Simulation summary

At the r2SCAN level, Tc3Mn4Os (space group Pm) shows a volume per atom of 13.8 Å³/atom. At the r2SCAN level, Sr2Y2O5 (space group P21/m) shows a theoretical density of 5.20 g cm⁻³ and a cohesive energy of 6.33 eV per atom. At the r2SCAN level, half-Heusler ZrCoAs shows an E_f of -0.89 eV per atom. According to r2SCAN+D4, S (space group R-3) has a net spin moment of 0.00 μB per atom. According to r2SCAN, EuPtTiTe5 (space group Pm) has a theoretical density of 6.72 g cm⁻³, an E_compound − E_competing phases of 68 meV atom⁻¹, a cohesive energy of 3.88 eV per atom and a total DOS at the Fermi energy of 0.49 per eV per atom. According to r2SCAN, Ba6Si (space group Pbcm) has an E_f of -0.17 eV per atom. At the r2SCAN level, a K5Ag6TbCu2F32(101) slab (space group C2) (remark: may be polar) shows a surface energy γ of 0.29 J/m^2. According to r2SCAN, ThMgFe8B2 (space group P6/mmm) has an E_f of -0.08 eV per atom.